r2SCAN gives MoPd8 in I4/mmm a cell volume per atom of 15 A^3/atom.
MACE-MPA-0 (machine-learned potential) predicts that AgZn2GaO4 in No. 23 has a cell volume per atom of 13 A^3/atom.
r2SCAN gives Ba2Sr4TiO8 in No. 139 a cell volume per atom of 18 A^3/atom.
HSE06 predicts that ordered Ga2SiTe0.5Se0.5 in No. 82 has a cell volume per atom of 25 A^3/atom.
HSE06 gives Ti2Co2Cu in No. 127 a cell volume per atom of 13 A^3/atom.
PBEsol predicts that SrMgAgAl2 in No. 44 has a cell volume per atom of 23 A^3/atom.
PBEsol gives CaInO2Cl in No. 12 a cell volume per atom of 18 A^3/atom.
PBEsol predicts that NdIrInAl4 in No. 123 has a cell volume per atom of 19 A^3/atom.